According to r²SCAN+rVV10, the (010) surface of Ag2CdSiS3Se in Cm (3.9 Å film) has an EA of 3.53 eV. At the r²SCAN+D3(BJ)-ATM level, a (112̄0)-oriented surface of rhombohedral NaYSSe in No. 160 (film thickness 6.0 Å) shows an EA of 2.81 eV.